Simulation summary

compound; space group; theory; remark; calculated E_g^dir [eV]
trigonal Ho2O2Se; P-3m1; HSE06; 4f levels left out; 3.28